Calculated properties

compound & space group & theory & result \\
\hline
AgBi2F8 & C2/m & HSE06 & maximum absolute local magnetic moment on Ag (atomic-sphere integration) 0.62 Bohr magnetons; maximum absolute local magnetic moment on F (atomic-sphere integration) 0.10 Bohr magnetons \\
SrCrF6 & C2/m & HSE06 & maximum absolute local magnetic moment on Cr (atomic-sphere integration) 1.63 Bohr magnetons \\
BaF3 & P21/m & HSE06 & maximum absolute local magnetic moment on F (atomic-sphere integration) 0.59 Bohr magnetons \\
monoclinic BaAu(SeO3)2 & C2/c & HSE06 & maximum absolute local magnetic moment on Au (atomic-sphere integration) 0.51 Bohr magnetons; maximum absolute local magnetic moment on O (atomic-sphere integration) 0.10 Bohr magnetons \\
RbSrFe2Br8 & P1 & HSE06 & maximum absolute local magnetic moment on Fe (atomic-sphere integration) 3.92 Bohr magnetons; maximum absolute local magnetic moment on Br (atomic-sphere integration) 0.16 Bohr magnetons \\
cubic SrVO3 & Pm-3m & HSE06 & maximum absolute local magnetic moment on V (atomic-sphere integration) 0.80 Bohr magnetons \\
triclinic CuCoV2O7 & P1 & HSE06 & maximum absolute local magnetic moment on Co (atomic-sphere integration) 2.57 Bohr magnetons; maximum absolute local magnetic moment on Cu (atomic-sphere integration) 0.76 Bohr magnetons \\
orthorhombic ordered Ba0.25Sr0.75Cu2B2O6 & P222 & HSE06 & maximum absolute local magnetic moment on Cu (atomic-sphere integration) 0.72 Bohr magnetons \\
trigonal NaAc3Mn2O9 & P-3m1 & HSE06 & maximum absolute local magnetic moment on Mn (atomic-sphere integration) 2.54 Bohr magnetons \\
trigonal CsBiMnCl6 & P312 & HSE06 & maximum absolute local magnetic moment on Mn (atomic-sphere integration) 4.51 Bohr magnetons \\
orthorhombic Cs2FeSnBr6 & Immm & HSE06 & maximum absolute local magnetic moment on Fe (atomic-sphere integration) 3.61 Bohr magnetons \\
Co2Mn3Ti(PO4)6 & P1 & HSE06 & maximum absolute local magnetic moment on Mn (atomic-sphere integration) 3.31 Bohr magnetons; maximum absolute local magnetic moment on Co (atomic-sphere integration) 2.65 Bohr magnetons \\
cubic Fr2NaCrCl6 & Fm-3m & HSE06 & maximum absolute local magnetic moment on Cr (atomic-sphere integration) 2.78 Bohr magnetons \\
cubic Sr2FeRuO6 & Fm-3m & HSE06 & maximum absolute local magnetic moment on Fe (atomic-sphere integration) 3.97 Bohr magnetons; maximum absolute local magnetic moment on Ru (atomic-sphere integration) 1.61 Bohr magnetons; maximum absolute local magnetic moment on O (atomic-sphere integration) 0.18 Bohr magnetons \\
K2Mn3V2O8(OH)2 & C2/m & HSE06 & maximum absolute local magnetic moment on Mn (atomic-sphere integration) 4.20 Bohr magnetons \\
Lu2NiTiO6 & R-3 & HSE06 & maximum absolute local magnetic moment on Ni (atomic-sphere integration) 1.71 Bohr magnetons \\
CuTc2O8 & P-1 & HSE06 & maximum absolute local magnetic moment on Cu (atomic-sphere integration) 0.77 Bohr magnetons \\
monoclinic Sr5Ca3Mn7TiO24 & Cm & HSE06 & maximum absolute local magnetic moment on Mn (atomic-sphere integration) 2.56 Bohr magnetons \\
trigonal TlNiMo2O8 & P-3m1 & HSE06 & maximum absolute local magnetic moment on Ni (atomic-sphere integration) 1.74 Bohr magnetons; maximum absolute local magnetic moment on Tl (atomic-sphere integration) 0.24 Bohr magnetons; maximum absolute local magnetic moment on O (atomic-sphere integration) 0.10 Bohr magnetons \\
monoclinic C2H9MnNO7P2 & Cc & HSE06 & maximum absolute local magnetic moment on Mn (atomic-sphere integration) 4.25 Bohr magnetons \\
triclinic Cr2XeF10 & P-1 & HSE06 & maximum absolute local magnetic moment on Cr (atomic-sphere integration) 1.57 Bohr magnetons \\
monoclinic Mn5(TeO3)4Cl2 & P21/c & HSE06 & maximum absolute local magnetic moment on Mn (atomic-sphere integration) 4.25 Bohr magnetons \\
Ba11Os4O24 & I41/a & HSE06 & maximum absolute local magnetic moment on Os (atomic-sphere integration) 0.89 Bohr magnetons; maximum absolute local magnetic moment on O (atomic-sphere integration) 0.10 Bohr magnetons \\
monoclinic NaRuOBr4 & C2/m & HSE06 & maximum absolute local magnetic moment on Ru (atomic-sphere integration) 0.38 Bohr magnetons \\
V3O5F & P-1 & HSE06 & maximum absolute local magnetic moment on V (atomic-sphere integration) 1.53 Bohr magnetons \\
trigonal NaMnPuBr6 & P-31c & HSE06 & maximum absolute local magnetic moment on Pu (atomic-sphere integration) 4.79 Bohr magnetons; maximum absolute local magnetic moment on Mn (atomic-sphere integration) 4.56 Bohr magnetons \\
triclinic BaCuCr2O8 & P-1 & HSE06 & maximum absolute local magnetic moment on Cu (atomic-sphere integration) 0.77 Bohr magnetons \\
monoclinic AgPdF4 & C2/m & HSE06 & maximum absolute local magnetic moment on Pd (atomic-sphere integration) 0.65 Bohr magnetons \\
tetragonal AcCdCr2O8 & I-4m2 & HSE06 & maximum absolute local magnetic moment on Cr (atomic-sphere integration) 0.78 Bohr magnetons \\
Ag2NiRhF8 & P2/m & HSE06 & maximum absolute local magnetic moment on Ni (atomic-sphere integration) 1.72 Bohr magnetons; maximum absolute local magnetic moment on Ag (atomic-sphere integration) 0.30 Bohr magnetons \\
trigonal Na5Cr(PO4)2F2 & P-3 & HSE06 & maximum absolute local magnetic moment on Cr (atomic-sphere integration) 2.43 Bohr magnetons \\
rhombohedral Cs4CdNi3F12 & R-3m & HSE06 & maximum absolute local magnetic moment on Ni (atomic-sphere integration) 1.76 Bohr magnetons \\